Simulation summary

* BeCd2S2Te [I-4m2]: AK13 average electronic part of the relative permittivity 5.457, direction-averaged n(0) 2.336
* KHIBr [P63mc]: DFT-PBEsol average electronic part of the relative permittivity 2.615, direction-averaged n(0) 1.617, refractive index difference n_e − n_o 0.315
* ZnSc2GeO6 [R3], applied [11-20]–[1-100] shear of +5.4%: r2SCAN+D3(BJ)-ATM average electronic part of the relative permittivity 4.289, direction-averaged n(0) 2.071
* Na3TeF [Pm-3m], P = 4 GPa: HLE16 average electronic part of the relative permittivity 3.262, direction-averaged n(0) 1.806, refractive index difference n_e − n_o 0.000
* In2MgTe4 [P-42m]: DFT-PBEsol (remark: doubtful) average electronic part of the relative permittivity 9.461, Tr(κ_L)/3 at 300 K 2.690 W/m-K, in-plane (⊥ c) lattice thermal conductivity at 300 K 3.109 W/m-K, κ_ph ∥ c at 300 K 1.852 W/m-K, isotropic average of the lattice thermal conductivity tensor at 300 K in the absence of isotopic disorder 2.723 W/m-K, direction-averaged n(0) 3.076
* ZrGeO4 [I41/amd]: DFT-PBEsol average electronic part of the relative permittivity 4.519, Tr(κ_L)/3 at 300 K 14.14 W/m-K, in-plane (⊥ c) lattice thermal conductivity at 300 K 13.34 W/m-K, κ_ph ∥ c at 300 K 15.76 W/m-K, isotropic average of the lattice thermal conductivity tensor at 300 K in the absence of isotopic disorder 14.38 W/m-K, direction-averaged n(0) 2.126
* orthorhombic PbCsBr3: DFT-r2SCAN average electronic part of the relative permittivity 3.634, direction-averaged n(0) 1.906
* ordered MgAs0.5P1.5 [C2]: DFT-PBEsol (remark: doubtful) average electronic part of the relative permittivity 9.866, direction-averaged n(0) 3.141
* B2AsP [P-4m2], (2+2) SL: DFT-PBEsol (remark: doubtful) average electronic part of the relative permittivity 9.614, direction-averaged n(0) 3.101
* LiBrF2 [R-3m]: DFT-PBEsol (remark: doubtful) average electronic part of the relative permittivity 2.804, direction-averaged n(0) 1.675
* SrMg2AsBi [P3m1], at the lattice parameters of CaMg2AsBi: DFT-PBEsol (remark: doubtful) average electronic part of the relative permittivity 11.09, direction-averaged n(0) 3.330
* ordered GaP0.6As0.4 [Cm], P = 1 GPa: DFT-PBEsol (remark: doubtful) average electronic part of the relative permittivity 11.59, direction-averaged n(0) 3.405
* Pt2TiZrSi2 [P-4m2], (100) in-plane biaxial strain of -2.4%: DFT-r2SCAN (remark: doubtful) average electronic part of the relative permittivity 15.73, direction-averaged n(0) 3.966
* zinc-blende ZnS [F-43m], +6.75% shear strain between [110] and [001]: AK13 average electronic part of the relative permittivity 4.823, direction-averaged n(0) 2.196 [experimental value: unstrained ZnS (zinc blende, F-43m): electronic permittivity 5.1; unstrained ZnS (β, F-43m): refractive index 2.3 (300 K)]
* TlNaRb2I4 [P2/m]: AK13 average electronic part of the relative permittivity 2.759, direction-averaged n(0) 1.661
* GaPOS3 [P1]: DFT-r2SCAN average electronic part of the relative permittivity 4.416, direction-averaged n(0) 2.101